HfSeTe (P3m1), Br substituting for Se (site 1 of 4), 1 in 16 by HSE12s → near-Fermi-level density of states (DOS, window half-width ≈ 0.4 eV) 0.192 states/eV per atom